Calculated properties

[ωB97X-D3(BJ)] post-reaction complex of the ligand exchange Ta(CH3)2Cl3 + Al(CH3)3 → Ta(CH3)3Cl2 + Al(CH3)2Cl in the gas phase, singlet state: aluminum–chlorine distance for the bond that the reaction forms = 2.26 Å, Al-Cl Mayer bond order (bond formed by the reaction) = 0.68
[PBEsol ΔSCF on r²SCAN geometries] o-Hf0.5Zr0.5O2 layer with TiN(111) contacts on both sides and a surplus of 5.6 O atoms per nm², Ti atom (bonded to 5 N at 2.04 to 2.14 Å; 2.2 Å from the defect's centre; 2.3 Å into the electrode from the electrode's outer plane that the polarization points towards) at an N vacancy (3.5 Å into the electrode from the electrode's outer plane that the polarization points towards) in a stack (remark: atoms' shifts narrowly missed their lab check; one small model of the interface; the oxide has a head-to-head domain wall): ΔEB(Ti 2p) relative to the same atom in the defect-free system = -0.27 eV, ΔEB^initial(Ti 2p) vs. the same atom without the defect = -0.32 eV, final-state contribution to the Ti 2p core-level shift relative to the same atom without the defect = 0.05 eV
[G0W0@ωB97X-D3(BJ)//ωB97X-D3(BJ)] gaseous ZrCl4(SMe2), name: tetrachloro(dimethyl sulfide)zirconium (remark: not checked against measurements): EB of occupied level 13 (numbered from the HOMO, degenerate levels grouped) = 20.7 eV, EB of occupied level 14 (numbered from the HOMO, degenerate levels grouped) = 23.8 eV, EB of occupied level 15 (numbered from the HOMO, degenerate levels grouped) = 24.1 eV, EB of occupied level 16 (numbered from the HOMO, degenerate levels grouped) = 24.5 eV, EB of occupied level 17 (numbered from the HOMO, degenerate levels grouped) = 26.2 eV, EB of occupied level 18 (numbered from the HOMO, degenerate levels grouped) = 38.5 eV
[LAK on r²SCAN geometries] amorphous mixed oxide of indium, gallium and zinc in the atomic proportions 3:2:1, O atom (bonded to 2 In and 1 Ga; 3.27 Å from the defect) at an O vacancy holding two H (charge 0; as two H on metals; the missing O was bonded to 2 In and 1 Ga; nearest metals Ga at 2.0 Å, In at 2.0 Å, In at 2.2 Å, Ga at 3.2 Å and Ga at 3.4 Å) (remark: such values missed their lab check; a learned potential made the glass): oxygen-17 quadrupolar coupling C_Q = 5.33 MHz
[RPBE on r²SCAN+rVV10 geometries] ferroelectric Pca2_1 Hf0.5Zr0.5O2(111) film sandwiched between Ru(0001) electrodes under short-circuit conditions, 6 cation planes thick, ordered alloy, hcp Ru strained to fit the film, abrupt single-domain model, polarization counted from cubic fluorite, with Zr in place of all the outermost cations at its top interface, polarized away from the top interface (remark: not checked against measurements): Ez in the film (+z along the out-of-plane polarization) = 1.1 MV/cm
[HSEsol] rutile GeO2, Sb_{Ge}-V_{Ge} associate, ground-state configuration in each charge state (remark: not checked against measurements): (3-/2-) CTL above the VBM = 1.71 eV, pressure coefficient of ε(-2/-3) − EV = 9 meV/GPa, ∂(E_CBM − ε(-2/-3))/∂P = 43 meV/GPa
[PBEsol on HSE06 geometries] HfSiO4 [I41/amd], F on O's site next to N on O's site, charge -1, spin 1/2, about Cs symmetry, nucleus: F with 2 Hf at 2.04 to 2.29 Å, part of the defect, 2.57 Å from the atom with the most spin (remark: this charge is never the stable one; in a test radical the isotropic part was over 25% off the all-electron value): ¹⁹F isotropic hyperfine interaction A_iso = -2.98 MHz, anisotropic ¹⁹F hyperfine constant b (A∥ = a + 2b) = 0.93 MHz
[DFT-r2SCAN] amorphous mixed oxide of indium, gallium and zinc in the atomic proportions 1:4:1, Ga atom (bonded to 5 O; 3.97 Å from the defect) at interstitial H (charge -1; as a hydroxyl; nearest metals Ga at 2.5 Å, Zn at 2.5 Å, Ga at 2.5 Å, Ga at 2.5 Å and Ga at 2.7 Å) (remark: such values missed their lab check; a learned potential made the glass; metals trap two of the electrons, and in HSE06 such forms are almost never as stable as charge +1; includes a lasting rearrangement of the glass): ⁷¹Ga quadrupolar coupling constant C_Q = 16.5 MHz, asymmetry parameter η of the electric field gradient tensor = 0.44
[r²SCAN on r²SCAN+rVV10 geometries] bare β-Si3N4(10-10), Cl atom (bonded to H, and to Si of the surface) of intact adsorbed HCl, coverage 0.76 per nm² (remark: at best metastable, as a reacted form is lower; less sure, as electrons probably drifted into a level that the hole pulls down): Bader charge on core-ionised Cl, counting the hole's positive charge = 0.18 e, change in adsorbate Bader electron population from the ground state to the core-hole state (overestimates electron transfer) = 0.29
[DD-PBE0 on HSE06 geometries] zinc-blende Si0.5Ge0.5, Mn_{Si}, an ordered alloy, charge +1, spin 1, about Td symmetry, nucleus: Si with 4 Ge at 2.40 Å, 6.79 Å from the atom with the most spin, mean of 12 alike (remark: may be spin-contaminated): integrated spin magnetization in the atom's Voronoi volume = -0.004 electrons
[ωB97M-V//ωB97X-D3(BJ)] the gas-phase dissociation Y(NH2)(OiPr)2 → Y(NH2)(OiPr) + OiPr (remark: not checked against measurements): BDE at 0 K = 4.94 eV
[PBEsol at r²SCAN's lattice] HfZrO4 [Pc], C on O's site next to La on Hf's site, polar orthorhombic phase, Hf and Zr in alternate (001) planes, charge +1, at a 4-fold site of O, C1 symmetry: average C–O bond length over 2 bonds to the defect C = 1.480 Å
[r²SCAN+rVV10] a-Al2O3 with 7.2 F/nm², ligand transfer F* + GeCl4 → Cl* + GeFCl3, which hands Cl to a top Al atom (originally bonded to 2 O and 2 F), surface unit cell of 1.11 nm² (remark: not checked against measurements; one patch of a glass that a learned potential made; the surface is metastable, as it has a lower form): adsorption energy before reaction (negative if bound) = -0.60 eV, reaction energy from the separated reactants to the separated products = 0.31 eV, energy change from the separated reactants to the products as adsorbed, desorption not included = -0.07 eV, E_des(product) = 0.38 eV
[DFT-HSE06] monoclinic ZrO2, Hf_{Zr}-N_{O} associate, charge +2, spin 1/2, on the O site with 3 Zr at a mean 2.09 Å, about C1 symmetry, nucleus: Zr with 7 O at 2.07 to 2.31 Å, 3.15 Å from the atom with the most spin (remark: the isotropic part lacks core polarization): b(⁹¹Zr) (axial hf coupling, A∥ = a + 2b) = -1.85 MHz
[LAK on r²SCAN geometries] amorphous InGaO_x (In/Ga = 3/1), O atom (bonded to 4 In at 2.11 to 2.22 Å), defect-free, melt-quenched sample 7 (remark: such values missed their lab check; a learned potential made the glass): oxygen-17 quadrupolar coupling C_Q = 0.98 MHz
[PBE0-D3(BJ)/SMD//B3LYP-D4] Si-H bond of Si(SiH3)2(OH)-H, a model cluster for silicon, oxidized by aqueous H2O2 in the presence of HF, 3 extra explicit H2O, preassociated etchant at 1 mol/L, multistep oxidation (remark: this method missed its lab check; the change with temperature is unreliable): common logarithm of the transition-state theory (TST) rate per bond per second with 1 molar pre-associated etchant at 80 °C = -2.3